When the Mg-Y pair (Mg_Hf–Y_Hf) in baddeleyite-type hafnium dioxide is calculated with DFT-HSE06, the binding energy (positive if they attract) (Fermi level at mid-gap) is -0.31 eV, the binding energy (positive if they attract) (Fermi level at the conduction band's bottom) is -0.31 eV and the binding energy (positive if they attract) (between neutral defects) is 0.81 eV.

We ran DFT-HSE06 on N on O's site next to Si on Ge's site in alpha-quartz GeO2 [P3121] (remark: the host may rearrange around N_O–Si_Ge(+2); the host may rearrange around N_O(+2)) and found that its binding energy (positive if they attract) (Fermi level at the host's own trapped hole's level) is -0.18 eV.

We ran DFT-HSE06 on the B-B pair (B_Si–B_Si) in 3C-carborundum and found that its binding energy (positive if they attract) (B_Si(0) + B_Si(0) → B_Si–B_Si(0)) is 0.90 eV, its binding energy (positive if they attract) (B_Si(-1) + B_Si(0) → B_Si–B_Si(-1)) is 0.25 eV and its binding energy (positive if they attract) (B_Si(-1) + B_Si(-1) → B_Si–B_Si(-2)) is -0.54 eV.

When the P-Ti pair (P_Si–Ti_Hf) in zircon-type hafnium(IV) silicate is calculated with DFT-r2SCAN, the binding energy (positive if they attract) (P_Si(+1) + Ti_Hf(0) → P_Si–Ti_Hf(+1)) is 0.10 eV, the binding energy (positive if they attract) (P_Si(+1) + Ti_Hf(-1) → P_Si–Ti_Hf(0)) is 0.52 eV, the binding energy (positive if they attract) (P_Si(+1) + Ti_Hf(-2) → P_Si–Ti_Hf(-1)) is 0.99 eV, the binding energy (positive if they attract) (P_Si(-1) + Ti_Hf(-1) → P_Si–Ti_Hf(-2)) is 0.15 eV and the binding energy (positive if they attract) (P_Si(-1) + Ti_Hf(-2) → P_Si–Ti_Hf(-3)) is 0.12 eV.